PBEsol predicts that Va_Hf-mediated Ti_Hf diffusion in monoclinic hafnia (#14) (path: the lowest for long-range travel along one line, charge -4) (remark: not checked against measurements) has a migration energy barrier of 2.25 eV. RPBE gives the Mo adatom on Al-terminated A15 Mo3Al(111) (lowest-energy termination, no surface reconstruction) (remark: the same calculation in r2SCAN missed its lab check on pure metals' adatoms; its lowest form is Mo on Al's site plus Al adatom; uses lower magnetic states in which it wasn't relaxed; this ideal face wouldn't be stable in equilibrium) a migration energy barrier of 1.69 eV and a migration barrier counted from the lowest metastable state on its path of 1.48 eV. r2SCAN predicts that gold interstitial migration in nickel monosilicide (#62) (lattice parameters b < a < c) (remark: not checked against measurements) has an E_m along [010] of 2.43 eV, an activation energy for migration within the (100) plane of 2.56 eV, an E_m (3D) of 2.71 eV and a formation energy of the highest transition state for Au migration, referenced to bulk Au of 4.71 eV. HSE06 on r2SCAN geometries gives aluminum interstitial migration in zirconium mononitride (#225) (remark: not checked against measurements; a hybrid on so coarse a k-mesh is unreliable in a metal) an E_m (3D) of 2.27 eV. PBEsol gives hydrogen interstitial migration in germanium-I (path: the lowest for long-range travel, charge +1) a migration energy barrier of 0.45 eV. PBEsol predicts that an Al adatom on the (331) surface of fcc Al (larger 135-site slab cell, bulk-terminated surface) (remark: the same calculation in r2SCAN missed its lab check) has an E_m (∥ [1̄10]) of 0.43 eV. r2SCAN gives the Sc vacancy on Al-terminated L12 Al3Sc(210) (ideal cut, lowest-energy termination) (remark: this method missed its lab check on pure metals' adatoms; its lowest form is Al vacancy plus Sc vacancy plus Al adatom; a lower form of the defect may exist; this ideal face wouldn't be stable in equilibrium) an E_m (∥ [001]) of 2.63 eV, a diffusion activation energy parallel to [001], including the defect formation energy, for the stoichiometric crystal at 300 °C of 3.25 eV and a saddle-point energy for migration along [001] relative to the path's lowest metastable state of 1.81 eV. r2SCAN gives the Al vacancy on Al-terminated CsCl-type RhAl(111) (ideal cut, lowest-energy termination) (remark: this method missed its lab check on pure metals' adatoms; this ideal face wouldn't be stable in equilibrium) a migration energy barrier of 1.44 eV and a diffusion activation energy Q = E_f + E_m, stoichiometric crystal at 300 °C of 2.03 eV. HSE06 gives palladium interstitial migration in 4H-silicon carbide (path: the lowest for long-range travel within one plane, charge 0) (remark: not checked against measurements) a migration energy barrier of 0.87 eV. RPBE gives diffusion of the Al vacancy along the coincidence interface of Al3Sc(111) with Ru(0001) (3:13 coincidence cell, rotation angle 16.1°, Ru strained by 2.7% and 2.7%) (remark: the same calculation in r2SCAN missed its lab check; an idealized interface) an activation energy for migration along [101̄] of 0.63 eV, an activation energy for migration along [1̄21̄] of 0.63 eV, a migration barrier along the easiest direction, referenced to bulk of -0.28 eV and a migration barrier in the easiest direction minus the bulk's, plus the segregation energy of -0.32 eV. PBEsol gives gold interstitial migration in beta-silicon nitride (#176) (path: the lowest for long-range travel along one line, charge +1) (remark: not checked against measurements) a migration energy barrier of 0.24 eV, an activation volume for migration (positive when the barrier increases with pressure) of 0.1 Å3, a dE_m/dε for in-plane biaxial strain, (001) plane (ε > 0 in tension) of -17 meV/% and a strain coefficient of the migration energy under uniaxial tension along [100] of -5 meV/%. r2SCAN gives V_Al migration along the CsCl-type IrAl Σ3(112)[11̄0] STGB (remark: not checked against measurements) an activation energy for migration along [11̄0] of 2.05 eV, an activation energy for migration along [111̄] of 2.71 eV, a migration barrier along the easiest direction, referenced to bulk of -0.46 eV and a migration barrier in the easiest direction minus the bulk's, plus the segregation energy of -0.09 eV.